{"formula": "TaPt", "sg": "Cmcm", "xc": "PET-OMat-S (machine-learned potential)", "energy relative to the P4/mmm structure [meV/atom]": 59.97}